PBEsol on HSE06 geometries run on α-quartz SiO₂ in No. 154, Si-site C complexed with O-site C, charge -1, spin 1/2, about C1 symmetry, nucleus: O with 2 Si at 1.60 to 1.63 Å, 2.84 Å from the atom with the most spin (remark: this charge is never the stable one) finished: isotropic part of the ¹⁷O hyperfine tensor = -13.5 MHz, electron–nuclear dipolar coupling constant T for ¹⁷O (A∥ = A_iso + 2T) = -4.11 MHz, ¹⁷O quadrupole coupling constant = -5.06 MHz, N↑ − N↓ in the atom's Voronoi cell = 0.026 electrons
optB88-vdW//rev-vdW-DF2 run on CH₃C(C)N(ads) → CH₃CC(ads) + N(ads) on the Co(0001) surface (remark: not checked against measurements) finished: reaction energy with each species adsorbed separately = -0.25 eV
RPBE on r2SCAN geometries run on C1 Mo2 in No. 60, C-site Ni, rich limits from the elemental reference phases or the onset of spontaneous vacancy formation, neglecting secondary compound phases (remark: not checked against measurements) finished: heat of solution of bulk nickel at the Mo-rich limit = 3.25 eV, heat of solution of bulk nickel at the C-rich limit = 3.80 eV
RPBE//rev-vdW-DF2 run on surface reaction AlH(N(CH₃)₃)(ads) → Al(N(CH₃)₃)(ads) + H(ads) on Pt(111) (remark: this method puts whole depositions too far uphill; a pose with a barely broken bond is lower) finished: reaction energy with each species adsorbed separately = -0.75 eV
B3LYP-D4/C-PCM run on second transition state for Si–N bond cleavage by aqueous F⁻ in the SiCN cluster model Si(NH₂)₃-N(CH₃)SiH₃, 3 further explicit waters, etchant at 1 mol/L, associative path; at this point: H transfer finished: r(Si–N_leaving) = 1.985 Å, magnitude of the unstable-mode frequency = 981 cm⁻¹
PBE0-D3(BJ)//ωB97X-D3(BJ) run on reaction SiF₂(OSiH₃)(g) + e⁻ → SiF(OSiH₃)⁻(g) + F(g) (remark: not checked against measurements) finished: thermochemical reaction threshold ΔE(0 K) = 4.19 eV
r2SCAN with a full core hole run on low-density non-crystalline InGaZnO₄ (mass density 5.53 g/cm³), O atom (of a hydroxyl; neighbours Zn at 2.12 Å (which has 4 O), In at 2.17 Å (5 O), In at 2.21 Å (6 O); H at 0.986 Å; 0.99 Å from the defect) at interstitial H (charge +1; as a hydroxyl; nearest metals In at 2.5 Å, Zn at 2.6 Å, In at 2.6 Å, Zn at 2.7 Å and Ga at 2.9 Å) (remark: such values missed their lab check; a learned potential made the glass; includes a lasting rearrangement of the glass) finished: oxygen K-edge absorption threshold shift ΔE relative to the same atom in the absence of the defect = 1.61 eV, O K-edge absorption centroid shift relative to the same atom without the defect = 1.03 eV
DFT-HSE06 run on Si₂Ge≡Si• centre near the HfO₂/SiO₂/Si₀.₅Ge₀.₅(001) interface, Si₀.₅Ge₀.₅ pseudomorphically strained to Si, depth 0.6 Å in Si₀.₅Ge₀.₅ from interface 1, upper Si₀.₅Ge₀.₅(001)/SiO₂ interface (remark: one site in one model; this method failed its lab check on Si and SiC) finished: Et − Ev (0/-1), Si₀.₅Ge₀.₅ = 0.30 eV
r2SCAN+rVV10 run on bare Ru(0001) surface, C atom (in C6H14NSi; bonded to H, N and 2 C; one of 2 alike) of reacted SiH3(NiPr2) (split into C6H14NSi (on Ru) and 3 × H (on Ru)), at a coverage of 0.99/nm² (remark: other products may be lower) finished: bond length d(C-H) = 1.09 Å, bond length d(C-N) = 1.47 Å, d_C-C = 1.53 Å, vertical offset Δz from the highest non-H atom of the pre-adsorption surface = 4.4 Å
rev-vdW-DF2 run on CH₃CHCH₂(ads) on Al₃Sc(111) with Al/Sc termination finished: zero-point energy change on adsorption (ΔZPE) = 0 eV, Bader net charge Q_ads = -1.36 e, work function shift on adsorption at 1 adsorbate per 1.16 nm² = -0.36 eV, highest-frequency harmonic mode of the adsorbate = 2994 cm⁻¹
r2SCAN+rVV10 run on vacancy of S beside a vacancy of S across the layer in free-standing monolayer 2H-MoS2 (remark: not checked against measurements) finished: Eb (energy released on pairing) for neutral pair from neutral constituents = 0.09 eV
ωB97M-V//ωB97X-D3(BJ) run on the gas-phase dissociative ionization e⁻ + SiHEt2 → SiEt2 + H⁺ + 2 e⁻ (remark: not checked against measurements) finished: thermochemical reaction threshold ΔE(0 K) = 16.12 eV
CCSD(T)//ωB97X-D3(BJ) run on gas-phase dissociative electron attachment e⁻ + BMe2(OiPr) → BMe(OiPr) + CH3⁻ (remark: not checked against measurements) finished: thermochemical reaction threshold ΔE(0 K) = 4.28 eV
DFT-PBEsol run on 8-formula-unit anatase TiO₂ supercell with 1 Zr substituted for Ti, (001) film at -2% biaxial strain, space group P2, the ideal anatase cell's axes a ≤ b (remark: the same calculation in r2SCAN+rVV10 missed its lab check; its symmetry isn't settled; r2SCAN+rVV10 missed a lab check of how strain shifts anatase's soft mode) finished: frequency of the a-polarised soft phonon = 252 cm⁻¹, soft phonon frequency for polarization along b = 252 cm⁻¹, ω_soft (E ∥ c) = 287 cm⁻¹, ratio of the soft-mode dielectric strength to the ionic permittivity along a = 0.24, Δε_soft/ε_ion along b = 0.24, Δε_soft/ε_ion along c = 0.45
transition-state theory on rev-vdW-DF2//r2SCAN+rVV10 run on pristine Cu(111), reaction [C6H6N]* + Hf(OtBu)4 → OtBu* + [C6H6N]Hf(OtBu)3 (Hf(OtBu)4 = tetrakis(tert-butoxo)hafnium) at a full inhibitor layer of aniline (bound by aniline → C6H6N* + ½ H2; 5.4 per nm²), lateral cell area 1.48 nm², under 10 Pa of gas (remark: not checked against measurements; a surface atom is drawn up, over an unknown barrier; with estimated vibrations) finished: Arrhenius desorption energy E_des of the gaseous product, T = 250 °C = 1.26 eV, lg(k_des/s⁻¹) for gaseous product desorption, T = 250 °C = 7.4
r2SCAN ΔSCF run on amorphous In-Zn mixed oxide with a molar In-to-Zn ratio of 5:1, O atom (neighbours Zn at 1.98 Å (which has 4 O), In at 2.09 Å (5 O), In at 2.30 Å (6 O), In at 2.31 Å (5 O); 2.71 Å from the defect) at interstitial H (charge -1; as H on metal; nearest metals In at 1.8 Å, In at 2.6 Å, In at 2.7 Å, In at 3.0 Å and In at 3.1 Å) (remark: not checked against measurements; a learned potential made the glass; usually not the lowest form at this charge; without the cell's charged background, about 0.2 eV higher per unit of positive charge) finished: O 1s core-level binding energy shift relative to the O average in the defect-free film = 0.11 eV